Computed values

When interstitial O near the interface of SiO2 on Si(111) (9.0 Å into the Si from interface 2, bonded to 2 Si at charge 0) is calculated with HISS (remark: one site in one model; shallow levels aren't counted), the equilibrium charge state for any Fermi level position in the Si gap is 0.00 e.